Relaxed structures from a DFT study of interstitial Ru at the 90° Shockley partial in Si (Fd-3m)

They can include metastable forms and reference structures, such as a clean host or a free molecule. Learned potentials proposed many of the starting structures, and made any amorphous part.

The defect in the dipole's cell (RuSi576, charge -1, net moment 1 μB), relaxed in r2SCAN:
577
Lattice="18.8433 -18.9121 -0.0004 21.0148 18.9121 -0.0003 0 0 15.3992" pbc="T T T"
Si 16.461 -12.986 0.039
Si 23.084 -12.991 0.044
Si 18.674 -12.2 0.035
Si 25.256 -12.157 0.039
Si 11.929 -9.852 0.026
Si 7.473 -6.658 0.047
Si 9.704 -5.789 0.043
Si 31.784 -2.839 0.02
Si 30.74 3.363 0.035
Si 30.72 5.783 0.027
Si 32.95 6.661 0.037
Si 26.253 9.056 0.003
Si 28.493 9.855 0.028
Si 15.166 12.174 0.025
Si 21.752 12.212 0.031
Si 17.34 13.006 0.03
Si 23.968 12.999 0.043
Si 21.01 -16.151 0.092
Si 16.56 -15.345 0.074
Si 9.694 -3.373 0.065
Si 5.067 -2.748 0.101
Si 35.366 2.764 0.08
Si 8.647 2.898 0.128
Si 4.342 3.569 0.097
Si 17.239 15.359 0.074
Si 23.87 15.359 0.082
Si 19.418 16.164 0.081
Si 31.61 -0.513 0.207
Si 37.97 -0.387 0.159
Si 2.488 0.404 0.178
Si 35.722 0.41 0.198
Si 4.742 -0.392 0.252
Si 9.091 0.619 0.529
Si 11.358 0.629 1.426
Si 15.738 -0.397 1.699
Si 26.404 -3.601 1.835
Si 13.145 -3.475 1.825
Si 19.893 -3.542 1.84
Si 15.445 -2.743 1.825
Si 22.126 -2.736 1.839
Si 28.828 -0.536 1.806
Si 22.378 -0.384 1.798
Si 17.997 0.394 1.769
Si 24.626 0.406 1.762
Si 18.283 2.743 1.824
Si 24.965 2.749 1.846
Si 11.775 2.91 1.786
Si 20.519 3.549 1.842
Si 27.269 3.483 1.845
Si 13.99 3.595 1.808
Si 14.054 5.933 1.847
Si 15.293 -9.839 1.925
Si 21.942 -9.849 1.921
Si 28.518 -9.797 1.873
Si 17.524 -9.055 1.917
Si 24.135 -9.044 1.915
Si 30.745 -6.809 1.896
Si 17.556 -6.693 1.879
Si 24.151 -6.703 1.88
Si 32.904 -5.953 1.944
Si 13.082 -5.856 1.878
Si 19.787 -5.901 1.876
Si 26.351 -5.933 1.865
Si 28.595 -2.894 1.861
Si 20.63 5.909 1.874
Si 27.332 5.861 1.895
Si 29.596 6.618 1.947
Si 16.259 6.704 1.868
Si 22.863 6.7 1.886
Si 9.685 6.799 1.865
Si 16.28 9.049 1.904
Si 22.897 9.063 1.918
Si 11.907 9.791 1.878
Si 25.129 9.848 1.931
Si 18.476 9.856 1.914
Si 18.438 12.211 1.949
Si 17.697 -16.142 2.007
Si 19.893 -15.35 2.009
Si 13.091 -13.018 1.968
Si 19.786 -12.995 1.966
Si 15.317 -12.209 1.957
Si 21.982 -12.201 1.963
Si 10.812 -9.029 1.952
Si 10.825 -6.624 1.956
Si 6.318 -5.888 1.977
Si 32.802 -3.614 1.978
Si 6.245 -3.515 2.013
Si 34.953 -2.75 1.99
Si 8.465 -2.65 2.025
Si 31.948 2.674 2.003
Si 5.44 2.768 2.033
Si 34.177 3.523 1.994
Si 7.567 3.661 2.041
Si 7.508 5.992 1.971
Si 29.609 9.025 1.951
Si 25.105 12.218 1.963
Si 20.637 13.004 1.96
Si 20.533 15.36 1.999
Si 22.731 16.153 2.013
Si 1.419 -0.398 2.096
Si 34.596 -0.399 2.116
Si 39.029 0.411 2.082
Si 5.81 0.422 2.2
Si 32.288 0.333 2.26
Si 8.088 -0.312 2.387
Si 12.373 -0.305 3.422
Si 14.665 0.403 3.599
Si 12.022 -2.647 3.741
Si 19.064 -0.4 3.707
Si 25.636 -0.396 3.7
Si 21.311 0.409 3.726
Si 27.876 0.36 3.681
Si 14.997 2.747 3.725
Si 10.773 3.759 3.737
Si 18.635 -9.844 3.847
Si 25.223 -9.825 3.844
Si 14.165 -9.051 3.846
Si 20.849 -9.051 3.841
Si 27.419 -9.049 3.802
Si 14.194 -6.67 3.808
Si 20.877 -6.693 3.806
Si 27.417 -6.731 3.789
Si 29.636 -6.054 3.794
Si 16.448 -5.904 3.799
Si 23.089 -5.89 3.802
Si 29.642 -3.752 3.761
Si 16.547 -3.541 3.757
Si 23.182 -3.534 3.773
Si 18.807 -2.753 3.762
Si 25.398 -2.749 3.757
Si 28.362 2.685 3.791
Si 21.602 2.759 3.767
Si 17.219 3.537 3.752
Si 23.865 3.548 3.775
Si 17.324 5.894 3.788
Si 23.968 5.911 3.809
Si 10.78 6.064 3.777
Si 13.001 6.733 3.78
Si 19.539 6.699 3.802
Si 26.223 6.678 3.823
Si 13.004 9.051 3.803
Si 19.57 9.058 3.834
Si 15.194 9.846 3.827
Si 21.786 9.851 3.846
Si 21.01 -16.152 3.941
Si 16.551 -15.351 3.923
Si 16.454 -12.991 3.887
Si 23.084 -12.992 3.894
Si 18.669 -12.204 3.884
Si 25.255 -12.158 3.89
Si 11.926 -9.854 3.876
Si 7.474 -6.659 3.896
Si 9.704 -5.79 3.893
Si 9.694 -3.374 3.914
Si 31.755 -2.859 3.935
Si 5.069 -2.749 3.95
Si 35.354 2.754 3.928
Si 30.711 3.374 3.904
Si 4.342 3.568 3.947
Si 30.709 5.79 3.888
Si 32.943 6.658 3.889
Si 26.253 9.058 3.854
Si 28.494 9.853 3.877
Si 15.159 12.184 3.863
Si 21.753 12.211 3.879
Si 17.335 13.009 3.875
Si 23.969 12.999 3.892
Si 17.222 15.361 3.908
Si 23.872 15.358 3.929
Si 19.406 16.163 3.922
Si 37.935 -0.392 3.998
Si 2.492 0.404 4.025
Si 35.67 0.395 4.033
Si 8.648 2.897 3.978
Si 4.746 -0.392 4.1
Si 31.234 -0.586 4.236
Si 9.094 0.619 4.378
Si 11.359 0.629 5.275
Si 29.033 -0.608 5.405
Si 15.737 -0.397 5.553
Si 17.997 0.394 5.626
Si 24.609 0.41 5.641
Si 11.776 2.91 5.636
Si 28.52 -9.797 5.723
Si 30.734 -6.789 5.722
Si 17.554 -6.694 5.73
Si 24.16 -6.694 5.73
Si 13.081 -5.855 5.728
Si 19.786 -5.902 5.727
Si 26.364 -5.924 5.712
Si 26.424 -3.586 5.683
Si 13.144 -3.475 5.675
Si 19.889 -3.543 5.695
Si 28.639 -2.903 5.666
Si 15.443 -2.743 5.675
Si 22.122 -2.737 5.696
Si 22.367 -0.384 5.66
Si 18.283 2.743 5.676
Si 24.955 2.754 5.704
Si 20.519 3.55 5.695
Si 27.254 3.501 5.721
Si 13.991 3.592 5.658
Si 14.055 5.929 5.698
Si 20.629 5.909 5.725
Si 16.259 6.704 5.714
Si 22.863 6.7 5.738
Si 9.687 6.8 5.715
Si 16.28 9.049 5.745
Si 11.904 9.807 5.723
Si 13.088 -13.023 5.817
Si 19.787 -12.994 5.815
Si 15.315 -12.212 5.807
Si 21.984 -12.198 5.812
Si 15.291 -9.841 5.775
Si 21.945 -9.844 5.771
Si 17.522 -9.057 5.767
Si 10.812 -9.028 5.803
Si 24.14 -9.037 5.764
Si 10.824 -6.623 5.806
Si 32.909 -5.967 5.794
Si 6.318 -5.888 5.825
Si 32.845 -3.632 5.844
Si 34.982 -2.755 5.85
Si 31.949 2.651 5.849
Si 34.173 3.516 5.843
Si 27.327 5.875 5.754
Si 7.509 5.993 5.82
Si 29.592 6.628 5.805
Si 29.607 9.032 5.805
Si 22.897 9.063 5.768
Si 25.129 9.848 5.782
Si 18.476 9.856 5.76
Si 18.439 12.21 5.793
Si 25.106 12.218 5.812
Si 20.638 13.004 5.806
Si 20.531 15.36 5.839
Si 17.696 -16.143 5.852
Si 19.893 -15.35 5.856
Si 6.246 -3.516 5.862
Si 8.466 -2.65 5.875
Si 1.415 -0.399 5.935
Si 39.021 0.408 5.913
Si 5.442 2.769 5.881
Si 7.569 3.662 5.89
Si 22.73 16.152 5.856
Si 34.601 -0.408 5.982
Si 5.816 0.422 6.047
Si 32.298 0.297 6.114
Si 8.092 -0.312 6.236
Si 12.369 -0.305 7.272
Si 28.031 0.304 7.39
Si 14.661 0.403 7.45
Si 25.736 -0.392 7.516
Si 27.423 -6.727 7.639
Si 29.642 -6.052 7.638
Si 16.448 -5.903 7.649
Si 29.642 -3.747 7.612
Si 16.543 -3.54 7.608
Si 23.2 -3.528 7.621
Si 18.801 -2.751 7.614
Si 25.424 -2.738 7.606
Si 12.021 -2.647 7.591
Si 19.067 -0.399 7.565
Si 21.317 0.41 7.59
Si 14.996 2.746 7.576
Si 28.39 2.653 7.624
Si 21.601 2.761 7.622
Si 17.217 3.539 7.602
Si 23.863 3.55 7.634
Si 10.773 3.758 7.587
Si 17.323 5.896 7.636
Si 10.78 6.063 7.627
Si 13 6.737 7.626
Si 13.004 9.056 7.646
Si 16.458 -12.988 7.736
Si 23.085 -12.99 7.742
Si 18.673 -12.201 7.733
Si 25.257 -12.156 7.739
Si 11.928 -9.852 7.726
Si 18.639 -9.841 7.696
Si 25.226 -9.822 7.693
Si 14.166 -9.049 7.695
Si 20.853 -9.047 7.691
Si 27.422 -9.047 7.651
Si 7.473 -6.656 7.747
Si 14.194 -6.669 7.658
Si 20.883 -6.689 7.656
Si 23.097 -5.884 7.652
Si 9.703 -5.788 7.743
Si 30.728 3.375 7.748
Si 30.717 5.792 7.737
Si 23.966 5.913 7.663
Si 19.538 6.7 7.651
Si 26.22 6.684 7.681
Si 32.948 6.661 7.739
Si 19.57 9.058 7.682
Si 26.251 9.062 7.707
Si 15.2 9.834 7.673
Si 21.785 9.851 7.696
Si 28.492 9.859 7.729
Si 15.169 12.166 7.706
Si 21.754 12.211 7.727
Si 17.343 13.001 7.723
Si 23.969 12.999 7.74
Si 21.012 -16.151 7.788
Si 16.558 -15.348 7.77
Si 9.694 -3.373 7.765
Si 31.773 -2.883 7.791
Si 5.068 -2.749 7.797
Si 37.959 -0.391 7.84
Si 35.362 2.758 7.775
Si 8.647 2.897 7.828
Si 4.343 3.57 7.795
Si 17.249 15.354 7.76
Si 23.871 15.358 7.775
Si 19.425 16.161 7.772
Si 4.749 -0.392 7.943
Si 2.498 0.405 7.862
Si 35.703 0.402 7.871
Si 31.319 -0.6 8.147
Si 9.091 0.619 8.229
Si 11.357 0.629 9.127
Si 29.092 -0.598 9.238
Si 15.732 -0.397 9.402
Si 26.444 -3.573 9.537
Si 13.143 -3.474 9.526
Si 19.894 -3.539 9.54
Si 28.666 -2.888 9.524
Si 15.442 -2.742 9.526
Si 22.128 -2.732 9.538
Si 22.421 -0.384 9.501
Si 17.989 0.397 9.475
Si 24.694 0.402 9.475
Si 18.28 2.746 9.527
Si 11.775 2.91 9.486
Si 13.989 3.594 9.508
Si 20.516 3.552 9.547
Si 14.054 5.932 9.546
Si 15.296 -9.836 9.624
Si 21.95 -9.84 9.621
Si 28.521 -9.795 9.572
Si 17.527 -9.052 9.616
Si 24.146 -9.031 9.614
Si 30.74 -6.79 9.568
Si 17.558 -6.69 9.579
Si 24.168 -6.686 9.58
Si 32.925 -5.993 9.637
Si 13.081 -5.854 9.578
Si 19.79 -5.898 9.576
Si 26.374 -5.913 9.561
Si 24.976 2.75 9.55
Si 27.278 3.48 9.56
Si 20.627 5.911 9.576
Si 27.338 5.861 9.596
Si 16.259 6.702 9.564
Si 22.86 6.702 9.59
Si 9.687 6.8 9.564
Si 16.282 9.045 9.596
Si 22.895 9.065 9.62
Si 11.906 9.807 9.569
Si 18.478 9.853 9.61
Si 25.127 9.852 9.634
Si 18.444 12.206 9.642
Si 17.705 -16.139 9.7
Si 19.9 -15.345 9.705
Si 13.097 -13.014 9.667
Si 19.792 -12.989 9.664
Si 15.323 -12.206 9.656
Si 21.988 -12.194 9.661
Si 10.813 -9.026 9.652
Si 10.824 -6.621 9.656
Si 6.316 -5.886 9.677
Si 32.881 -3.667 9.681
Si 6.243 -3.514 9.712
Si 35.005 -2.762 9.694
Si 8.464 -2.649 9.725
Si 39.056 0.415 9.747
Si 31.971 2.661 9.696
Si 5.44 2.769 9.731
Si 34.19 3.528 9.692
Si 7.567 3.662 9.739
Si 7.509 5.993 9.67
Si 29.597 6.63 9.652
Si 29.608 9.034 9.653
Si 25.103 12.221 9.663
Si 20.642 13.002 9.656
Si 20.54 15.357 9.692
Si 22.737 16.152 9.707
Si 1.437 -0.397 9.776
Si 34.671 -0.407 9.82
Si 5.808 0.422 9.898
Si 32.404 0.322 9.963
Si 8.086 -0.312 10.087
Si 12.368 -0.305 11.123
Si 28.11 0.307 11.296
Si 14.659 0.405 11.3
Si 25.415 -2.73 11.446
Si 12.02 -2.647 11.442
Si 19.074 -0.398 11.402
Si 25.787 -0.391 11.387
Si 21.329 0.408 11.418
Si 14.994 2.748 11.425
Si 10.772 3.758 11.437
Si 18.642 -9.837 11.546
Si 25.229 -9.819 11.543
Si 14.17 -9.046 11.545
Si 20.856 -9.044 11.54
Si 27.425 -9.039 11.5
Si 14.196 -6.666 11.507
Si 20.886 -6.685 11.505
Si 27.431 -6.717 11.488
Si 29.652 -6.039 11.481
Si 16.45 -5.901 11.498
Si 23.1 -5.88 11.5
Si 29.693 -3.732 11.457
Si 16.548 -3.539 11.457
Si 23.196 -3.523 11.463
Si 18.808 -2.749 11.461
Si 28.409 2.663 11.482
Si 21.608 2.76 11.466
Si 17.215 3.541 11.453
Si 23.872 3.545 11.479
Si 17.322 5.898 11.489
Si 23.97 5.909 11.509
Si 10.78 6.063 11.477
Si 12.999 6.737 11.476
Si 19.536 6.701 11.503
Si 26.225 6.675 11.523
Si 13.004 9.056 11.494
Si 19.569 9.06 11.535
Si 15.203 9.829 11.526
Si 21.784 9.853 11.548
Si 21.011 -16.15 11.64
Si 16.57 -15.34 11.619
Si 16.466 -12.981 11.586
Si 23.086 -12.989 11.593
Si 18.679 -12.196 11.583
Si 25.258 -12.154 11.588
Si 11.931 -9.847 11.575
Si 7.472 -6.657 11.596
Si 9.703 -5.789 11.593
Si 9.692 -3.373 11.615
Si 31.834 -2.898 11.614
Si 5.067 -2.748 11.65
Si 35.38 2.765 11.622
Si 30.742 3.388 11.591
Si 4.343 3.57 11.646
Si 30.724 5.8 11.583
Si 32.955 6.668 11.588
Si 26.253 9.056 11.553
Si 28.493 9.857 11.578
Si 15.177 12.16 11.56
Si 21.752 12.213 11.58
Si 17.349 12.997 11.572
Si 23.967 13.001 11.593
Si 17.254 15.348 11.614
Si 23.87 15.36 11.63
Si 19.431 16.16 11.622
Si 38.014 -0.388 11.674
Si 2.489 0.405 11.721
Si 35.789 0.416 11.691
Si 8.646 2.898 11.677
Si 4.743 -0.391 11.799
Si 31.457 -0.604 11.927
Si 9.088 0.619 12.079
Si 29.306 -0.648 13.037
Si 11.355 0.629 12.977
Si 15.738 -0.397 13.248
Si 28.626 -2.937 13.333
Si 22.406 -0.383 13.338
Si 17.998 0.395 13.318
Si 24.669 0.399 13.312
Si 11.774 2.91 13.336
Si 28.521 -9.794 13.421
Si 30.748 -6.79 13.407
Si 17.56 -6.687 13.428
Si 24.163 -6.694 13.43
Si 13.082 -5.855 13.428
Si 19.791 -5.897 13.424
Si 26.365 -5.915 13.408
Si 26.413 -3.579 13.372
Si 13.145 -3.474 13.375
Si 19.898 -3.538 13.39
Si 15.444 -2.742 13.374
Si 22.132 -2.732 13.388
Si 18.282 2.745 13.374
Si 24.977 2.745 13.398
Si 27.282 3.478 13.413
Si 13.989 3.595 13.358
Si 20.519 3.55 13.392
Si 14.053 5.933 13.397
Si 20.629 5.91 13.424
Si 27.336 5.859 13.444
Si 16.258 6.705 13.418
Si 22.863 6.701 13.436
Si 9.687 6.801 13.414
Si 11.907 9.806 13.418
Si 13.109 -13 13.515
Si 19.789 -12.992 13.515
Si 15.331 -12.197 13.506
Si 21.986 -12.197 13.511
Si 15.3 -9.83 13.474
Si 21.947 -9.843 13.47
Si 10.813 -9.027 13.502
Si 17.53 -9.049 13.466
Si 24.141 -9.036 13.463
Si 10.825 -6.622 13.506
Si 32.932 -5.994 13.489
Si 6.316 -5.887 13.527
Si 32.87 -3.671 13.534
Si 35.002 -2.764 13.543
Si 31.999 2.686 13.524
Si 34.208 3.548 13.539
Si 7.509 5.994 13.519
Si 29.596 6.626 13.499
Si 16.28 9.05 13.453
Si 29.609 9.031 13.502
Si 22.896 9.064 13.468
Si 25.128 9.848 13.481
Si 18.477 9.856 13.464
Si 18.44 12.21 13.5
Si 25.104 12.218 13.513
Si 20.638 13.005 13.51
Si 20.535 15.361 13.549
Si 17.7 -16.14 13.555
Si 19.896 -15.348 13.557
Si 6.244 -3.515 13.563
Si 8.464 -2.649 13.576
Si 1.423 -0.396 13.641
Si 34.785 -0.399 13.628
Si 39.035 0.413 13.624
Si 5.439 2.769 13.582
Si 7.567 3.662 13.59
Si 22.732 16.154 13.562
Si 32.584 0.381 13.69
Si 5.807 0.422 13.75
Si 8.086 -0.312 13.938
Si 12.371 -0.305 14.971
Si 14.663 0.404 15.148
Ru 29.575 -1.512 15.22
Si 25.713 -0.391 15.238
Si 27.964 0.319 15.188
Si 27.421 -9.047 15.349
Si 27.412 -6.726 15.338
Si 16.449 -5.902 15.348
Si 23.094 -5.886 15.349
Si 29.593 -3.844 15.33
Si 16.547 -3.54 15.306
Si 23.198 -3.529 15.316
Si 18.807 -2.751 15.31
Si 25.416 -2.738 15.303
Si 12.022 -2.647 15.291
Si 19.072 -0.399 15.25
Si 21.324 0.408 15.264
Si 28.404 2.636 15.326
Si 14.996 2.747 15.274
Si 21.605 2.759 15.314
Si 17.218 3.539 15.301
Si 23.868 3.547 15.322
Si 10.773 3.759 15.287
Si 17.323 5.896 15.339
Si 10.78 6.065 15.327
Si 12.999 6.739 15.326
Si 13.004 9.059 15.346
Si 18.639 -9.84 15.396
Si 25.224 -9.824 15.393
Si 14.168 -9.049 15.395
Si 20.852 -9.047 15.39
Si 14.195 -6.668 15.357
Si 20.882 -6.689 15.354
Si 29.657 -6.118 15.351
Si 23.97 5.91 15.357
Si 19.538 6.7 15.352
Si 26.225 6.676 15.371
Si 19.569 9.059 15.385
Si 15.199 9.839 15.383
Si 21.785 9.852 15.397
